{"compound": "tetragonal Fe3Co2Ni (110) surface", "space_group": "No. 99", "system": "6.9 Å film", "method": "MEAM (force field)", "surface energy σ [J/m^2]": 2.18}
{"compound": "hexagonal Zr3Pt2PdZn3 (10-10) surface", "space_group": "No. 189", "system": "12.4 Å film", "method": "SOGGA", "remark": "doubtful: it includes the strain energy of another functional's geometry", "surface energy σ [J/m^2]": 2.26}